First-principles data

| Compound | Space group | System | Functional | Remark | Result |
|---|---|---|---|---|---|
| BP | F-43m | Cd substituting for B at the (111) coherent twin boundary, rotational twin, defect charge q = -1 | r2SCAN (VASP) | - | Bader charge on Cd at the site closest to the fault plane 0.4 e; d_min(Cd–P) at the site closest to the fault plane 2.305 Å; Cd off-site displacement (site nearest the fault plane) 0.03 Å; shortest Cd–P bond length far from the fault 2.304 Å; off-site shift Δr(Cd) at a site remote from the fault 0.01 Å |
| clean (10-10) surface of InN | - | neutral O atom on N's site, cell cross-section 1.61 nm² parallel to the surface | HSE06-D3(BJ)//r2SCAN+rVV10 | r2SCAN+rVV10 missed its lab check; its electronic state is in doubt | segregation energy from the 6th layer to the outermost layer, negative when segregation is favoured -0.88 eV; segregation energy from the 6th to the 2nd atomic layer, negative if favorable 0.15 eV; ΔE_seg from layer 6 to layer 3, negative when the atom prefers layer 3 -0.30 eV; energy change on moving the atom from the sixth to the fourth layer 0.00 eV |
| amorphous AlN | - | one H2O molecule, at one cell's lowest site, centred 1.77 Å from the nearest atom of the undisturbed glass, closest contact H to N 1.47 Å, at rest | r2SCAN+rVV10 | a learned potential made the glass; bonds of the glass change; for the intact gas, which may also react with the glass | harmonic vibrational frequency of the guest's highest mode with the glass atoms frozen 2860 1/cm; 2nd highest harmonic frequency of the guest (host atoms fixed) 2010 1/cm; guest harm. vib. freq. (3rd highest, glass fixed) 1640 1/cm; 4th highest harmonic frequency of the guest (host atoms fixed) 1260 1/cm; 5th highest harmonic frequency of the guest (host atoms fixed) 1020 1/cm; 6th highest harmonic frequency of the guest (host atoms fixed) 910 1/cm |
| wurtzite GaN | P63mc | Co substituting for Ga, total magnetic moment 5 μB for q = +1 and 4 μB for q = 0 | r2SCAN | - | configuration coordinate displacement ΔQ for the +1/0 transition 0.79 amu^½ Å; maximum ionic displacement between the +1 and 0 charge states 0.05 Å |
| non-crystalline In-Ga oxide of metal composition In:Ga = 1:1 | - | O atom (bonded to 2 In and 2 Ga; 2.72 Å from the defect) at an O vacancy (charge 0; the missing O was bonded to 1 In and 2 Ga; nearest metals Ga at 1.7 Å, Ga at 1.7 Å, In at 2.5 Å, In at 2.9 Å and Ga at 3.2 Å) | r2SCAN | not checked against measurements; a learned potential made the glass; with the core hole its sign may differ | O 1s binding energy shift in the initial-state approximation, relative to the O mean in the pristine film -0.21 eV; defect-induced initial-state shift in the O 1s binding energy of the same atom -0.31 eV |
| free-standing (001) slab of tetragonal (P42/nmc) ZrO2 with 4 cation layers | - | indexed using lattice constants 3.6 × 3.6 × 5.2 Å, uncoated, variable-cell relaxation in plane, as-cut area basis | r2SCAN+rVV10 | this method missed its lab check; the film left that phase as it relaxed, and what it became depends on the search | interlayer relaxation between cation layers 1 and 2 relative to the bulk (numbered from the surface, averaged over both faces) -5.1 %; interlayer relaxation between cation layers 2 and 3 relative to the bulk (numbered from the surface, averaged over both faces) 7.0 % |
| pair of neutral Ne and Ba atoms in vacuum | - | energetically lowest electronic state obtained | scalar-relativistic r2SCAN | - | E_HOMO at R = 0.6 Å -2.55 eV; E_HOMO at R = 0.7 Å -2.85 eV; E_HOMO at R = 0.8 Å -3.06 eV; E_HOMO at R = 0.9 Å -3.10 eV; E_HOMO at R = 1 Å -3.12 eV; E_HOMO at R = 1.1 Å -3.12 eV |
| the gas-phase dissociative ionization e⁻ + Hf(NH2)3(NMe2) → Hf(NH2)2(NMe2)⁺ + NH2 + 2 e⁻ | - | - | ωB97M-V//ωB97X-D3(BJ) | not checked against measurements | reaction threshold energy from thermochemistry at 0 K 10.19 eV |
| decomposition of surface-bound CH3CHCH to surface-bound CH3CCH and hydrogen adatom on Ru(0001) | - | - | harmonic transition-state theory on rev-vdW-DF2 | this method missed its lab check on barriers | 200 °C forward rate constant, log10(k/s⁻¹) 9.8; 300 °C forward rate constant, log10(k/s⁻¹) 10.4; 400 °C forward rate constant, log10(k/s⁻¹) 10.8; log10 of the reverse rate constant in s⁻¹ at 300 °C, per site at unit coverages 4.6 |
| the reaction cyclo[CH2CH2CH2CH2CH2]* → cyclo[CH2CH2CH2CH2CH]* + H* on Co(0001) | - | - | harmonic transition-state theory on rev-vdW-DF2 | this method missed its lab check on barriers | 200 °C forward rate constant, log10(k/s⁻¹) 4.6; 300 °C forward rate constant, log10(k/s⁻¹) 5.9; 400 °C forward rate constant, log10(k/s⁻¹) 6.9; log10 of the reverse rate constant in s⁻¹ at 300 °C, per site at unit coverages 6.3; log10 of the probability of reaction per surface impingement from the gas at 300 °C -5.4 |
| face-centered cubic Ir | - | substitutional Zn dopant | r2SCAN | the same calculation in PBEsol missed its lab check | defect relaxation volume -0.6 Å3; biaxial strain coefficient of the formation energy, (111) plane, tensile strain positive 21 meV/%; ∂E_form/∂ε for [100] uniaxial loading with free lateral relaxation, tensile strain positive 6 meV/% |
| amorphous TiO2 with 4.1 OH/nm² | - | full inhibitor layer of ethanol (bound by EtOH + OH* → C2H5O* + H2O), 4.1 molecules per nm² in a 1.46 nm² surface cell | r2SCAN+rVV10 | one patch of a glass that a learned potential made; sensitive to the site | energy of the highest occupied electronic state of the slab with respect to the vacuum level -6.23 eV; slab CBM position on the absolute (vacuum) energy scale -3.24 eV |
| alpha-quartz SiO2 | P3221 | Ge on Si's site next to Mg on Si's site, charge -2 | r2SCAN | such values missed their lab check | O 1s XPS binding energy shift from the pristine host (initial-state approximation, one atom 0.9 Å away from the defect center) -3.36 eV; initial-state O 1s core-level binding-energy shift relative to the perfect crystal (single atom 2.4 Å from the defect center, lower value of the 2 inequivalent sites at that distance) -3.92 eV; initial-state chemical shift of the oxygen 1s binding energy, referenced to the perfect lattice, for the atom with the higher value of 2 distinct kinds lying 2.4 Å from the centre of the defect -1.68 eV; initial-state O 1s core-level binding-energy shift relative to the perfect crystal (single atom 2.8 Å from the defect center, lower value of the 2 inequivalent sites at that distance) -3.95 eV; initial-state chemical shift of the oxygen 1s binding energy, referenced to the perfect lattice, for the atom with the higher value of 2 distinct kinds lying 2.8 Å from the centre of the defect -1.64 eV; initial-state O 1s core-level binding-energy shift relative to the perfect crystal (single atom 3.1 Å from the defect center, lower value of the 2 inequivalent sites at that distance) -3.91 eV |
| InGaZnO4 with an amorphous structure | - | Zn atom (bonded to 4 O at 1.85 to 2.07 Å), non-defective cell, melt-quench realization 4 | r2SCAN | such values missed their lab check; a learned potential made the glass | ⁶⁷Zn C_Q -27.9 MHz; EFG asymmetry parameter η 0.41 |
| amorphous In-Ga-Zn oxide (In:Ga:Zn = 5:1:6) | - | Zn atom (bonded to 4 O; 2.42 Å from the defect) at interstitial H (charge -1; as H on metal; nearest metals Ga at 1.6 Å, Ga at 2.4 Å, Zn at 2.4 Å, Zn at 2.9 Å and In at 3.2 Å) | r2SCAN | not checked against measurements; a learned potential made the glass; usually not the lowest form at this charge; without the cell's charged background, about 0.2 eV higher per unit of positive charge; with the core hole its sign may differ | Zn 1s binding energy shift in the initial-state approximation, relative to the Zn mean in the pristine film 0.04 eV; defect-induced initial-state shift in the Zn 1s binding energy of the same atom -0.05 eV |
| gas-phase electron-impact dissociative ionization SiH(NCO) + e⁻ → H⁺ + Si(NCO) + 2e⁻ | - | - | ωB97M-V//ωB97X-D3(BJ) | not checked against measurements | reaction threshold energy from thermochemistry at 0 K 16.59 eV |
| free-standing h-BN monolayer with one N vacancy and one Br atom on its surface | - | the relaxed defect's two sides differ, and one is called the upper | RPBE-D3(0) on r2SCAN+rVV10 geometries | r2SCAN+rVV10 missed the one such barrier measured; partly strain, at r2SCAN+rVV10's lattice constant | energy at the translocation transition state referenced to the gas-phase atom 3.08 eV; energy relative to ½ Br2 (at the transition state for passing through) 4.20 eV; energy relative to an adatom on the pristine sheet (at the transition state for passing through) 3.57 eV |
| gas-phase reaction SiF4(NMe3) → SiF4 + NMe3 | - | - | a collision-limit estimate on CCSD(T)//PBE0-D3(BJ) | not checked against measurements; at the collision or kT/h limit | upper bound on log10(k∞/s⁻¹) at 200 °C 13.0 |
| gaseous OsMe | - | name: methylosmium | binary-encounter-Bethe (BEB) theory on Hartree-Fock orbitals with an ωB97M-V threshold | not checked against measurements; Hartree-Fock's electronic state may differ from DFT's | k_ion (Maxwellian electrons, kBT = 2 eV) 6.7e-16 m³/s; k_ion (Maxwellian electrons, kBT = 3 eV) 3.9e-15 m³/s; k_ion (Maxwellian electrons, kBT = 5 eV) 1.9e-14 m³/s; k_ion (Maxwellian electrons, kBT = 10 eV) 8.1e-14 m³/s |
| gas-phase dissociation GeCl2(NHMe2) → GeCl2 + HNMe2 | - | - | ωB97M-V//ωB97X-D3(BJ) | not checked against measurements | energy required to break the bond at T = 0 K 1.14 eV |
| Si(100)-(2×1), with one Cl on each dimer atom | - | reaction PH3 → PH2* + H* (opening one of the surface's Si-Si bonds), 1.18 nm² cell, gas at 10 Pa | transition-state theory on r2SCAN+rVV10 | this method missed its lab check on sticking probabilities; the product can fall back, so it assumes a further step that takes 1 s; with estimated vibrations | log10 of the net rate per site in s⁻¹ at 150 °C, ignoring competing reactions -19.1; log10 of the net rate per site in s⁻¹ at 250 °C, ignoring competing reactions -17.3; log10 of the net rate per site in s⁻¹ at 350 °C, ignoring competing reactions -16.6; log10 of the net rate per site in s⁻¹ at 450 °C, ignoring competing reactions -16.1 |
| hydroxyl-terminated monoclinic HfO2(-111) with 2.3 terminal and 2.3 bridged OH per nm² | - | band of the O-H stretch of OH bonded to two Hf (the lower in wavenumber of 2 such; one mode per cell) at the reacting site after the step O-HfCl3* + H2O → O-HfCl2(OH)* + HCl (earlier: HfCl4 binds at O-H and loses Cl as HCl), cell covering 1.3 square nanometres | rev-vdW-DF2 | such values missed their lab check in r2SCAN+rVV10; the product may have lower forms | harmonic vibrational frequency 3600 1/cm |
| clean W(110) surface | - | reaction Hf(NMe2)4 → C8H23HfN4* + H* (by C-H scission; Hf(NMe2)4 = tetrakis(dimethylamido)hafnium) at a full inhibitor layer of acetic acid (bound by AcOH → C2H3O2* + ½ H2; 7.4 per nm²), cell footprint 1.48 nm² | r2SCAN+rVV10 | the inhibitors move aside, over an unknown barrier | Bader atomic charge of the W atom taking part in the reaction, at the transition state 0.15 e; Bader atomic charge of the C atom taking part in the reaction, at the transition state 0.55 e; Bader atomic charge of the H atom taking part in the reaction, at the transition state -0.25 e |
| the aqueous conversion of [NbO(C2H3O2)(OH)3(H2O)]⁻ (octahedral, singlet, ligand bound by 1 carboxyl O) to [NbO(C2H3O2)(OH)3]⁻ (square pyramidal, singlet, ligand bound by 1 carboxyl O) | - | balanced by liquid water; ligand, in any protonation state: acetate | ωB97M-V/SMD//B3LYP-D4 with 12 explicit outer waters and a learned potential's vibrations | not checked against measurements; unsure by about 10 kJ/mol | standard Gibbs free energy change at 25 °C 5.0 kJ mol⁻¹ |
| gaseous Te(vinyl)2 | - | name: divinyltellurium | PBE0-D3(BJ)//ωB97X-D3(BJ) | not checked against measurements; the ion is at best metastable | adiabatic electron affinity EA_ad -0.25 eV; anion vertical electron detachment energy (VEDE) 1.15 eV |
| gaseous Co2(CO)8 | - | from the crystal with space group P21/m, 4 formula units per primitive cell | rev-vdW-DF2 | - | dipole moment magnitude 1.11 D; lowest ω_harm 27 1/cm; average cobalt–carbon bond length 1.855 Å; mean bridged Co-Co distance 2.518 Å |
| gas-phase dissociation AsH2(NEtMe) → AsH(NEtMe) + H | - | - | CCSD(T)//ωB97X-D3(BJ) | not checked against measurements | energy required to break the bond at T = 0 K 2.84 eV |
| layered hexagonal (held flat) Al0.67Sc0.33N with Ga on 16.7% of the cation sites | - | clamped to the wurtzite phase's (0001) plane at 0% biaxial strain, one quasi-random Al24Sc16Ga8N48 cell | r2SCAN | not checked against measurements | unit-cell parameter a 3.273 Å; c-axis lattice parameter 4.596 Å |
| a-InGaZnO (In:Ga:Zn = 1:1:4) with one O atom replaced by Cl | - | at the oxygen site bound to zinc at 1.97 and 1.97 Å and to indium at 2.08 and 2.48 Å prior to defect formation | HISS | a learned potential made the glass; not checked against measurements; one site in one model; includes a lasting rearrangement of the glass | ΔE for filling V_O with ½Cl2 (q = 0 → +1, EF = E_CBM, negative if favorable) -1.65 eV; ΔE for filling V_O with ½Cl2 (q = +2 → +1, EF = E_CBM, negative if favorable) -2.64 eV |
| Pca2₁ ZrO2 with 3.12% Ba on cation sites, compensated by vacancies on 1.56% of O sites | - | (111) thin film under +1% epitaxial strain, equal biaxial, one Zr31BaO63 SQS supercell, single-domain, Cartesian 1 along the longest lattice vector of the polar cell, 3 along +P with fluorite as the zero of polarization | LDA | not checked against measurements | piezoelectric stress constant e33 -1.62 C/m2; piezoelectric stress constant e31 -1.32 C/m2; piezoelectric stress constant e32 -1.86 C/m2; piezoelectric stress constant e15 -0.22 C/m2; piezoelectric stress constant e24 0.69 C/m2 |
| amorphous-phase Hf2Si2O5N2 | - | reaction Hf-O + HF → Hf-F + H-O of one molecule with one Hf-O bond, local environment of one bond selected as typical: 2.23 Å long, 3 O and 2 N on the attacked Hf, 1 Si and 2 Hf on the outgoing O, whose other bonds lie at 117° and 129° to it | r2SCAN+rVV10 | this method missed its lab check on reaction energies; a learned potential made the glass; other bonds change too; the search is unsure in glasses with a metal; the molecule falls apart with no barrier | change in Gibbs free energy on reaction at 1 bar per gaseous species and 25 °C 0.50 eV; change in Gibbs free energy on reaction at 1 bar per gaseous species and 400 °C 1.11 eV; change in Gibbs free energy on reaction at 1 bar per gaseous species and 900 °C 1.90 eV |
| aqueous GeH(GeH3)2-H + HF2⁻ reaction (Ge–H scission in a cluster model of Ge) | - | microsolvated by 2 additional H2O, c(etchant) = 1 mol/L, direct path without an adduct | B3LYP-D4/C-PCM | this method missed its lab check; ωB97M-V's barriers for Ge and SiGe are far above those from measured etch rates | Gibbs free energy rise ΔG (25 °C, between the two barrier-defining points of ωB97M-V) 133.2 kJ mol⁻¹ |